HSE06 on r2SCAN geometries run on 4H-SiC (P63mc) with V on 6.25% of the Si sites (3.0×10²¹ cm⁻³), periodic array of neutral dopants, site beside 4 C (quasi-cubic), at the undoped r2SCAN lattice, no spin-orbit coupling (remark: not checked against measurements) finished: dopant-induced VB edge shift (host-core reference) = -0.146 eV, unfolded spectral weight of the valence band maximum = 83 %, V character of the VBM = 1.1 %, difference in valence band edge energy between spin channels (minority minus majority) = 0.000 eV, CBM energy of the doped crystal relative to the pristine CBM, after alignment at the host cores = -0.034 eV, spectral weight retained by the conduction band edge = 86 %
PBEsol ΔSCF on r2SCAN+rVV10 geometries run on hydroxylated α-quartz SiO₂(0001) (9.7 geminal OH/nm²), C atom (in C12H33HfN4; bonded to 3 H and N; 2.3 Å above the adsorbate-free surface's top heavy atom; one of 2 alike) of reacted Hf(NEtMe)4 (turned into C12H33HfN4 (with H from the slab, on O)), at a coverage of 0.70/nm² (remark: not checked against measurements; other products may be lower) finished: carbon 1s core-electron binding-energy shift relative to C bonded to 3 H and N in gaseous Hf(NEtMe)4, averaged over 4 such atoms = -0.01 eV